Calculated properties

| Compound | Symmetry | System | Functional | Result |
|---|---|---|---|---|
| Sc$_2$KRbS$_4$ | P$\bar{6}$m2 | - | WC | formation enthalpy -1.81 eV atom⁻¹ |
| Mg$_2$SSe | R$\bar{3}$m | - | HSE03 | theoretical minimum direct energy gap 3.477 eV |
| PtGeS$_2$Se | C2/m | - | TASK | theoretical VBM–CBM gap 1.36 eV |
| B19 RhMo | - | shear strain of +4.5% between the [100] and [001] directions | PET-MAD-S 1.6 (machine-learned potential) | wavenumber of the lowest-lying optical phonon at the Brillouin zone centre (negative if imaginary) 122.9 cm^-1 |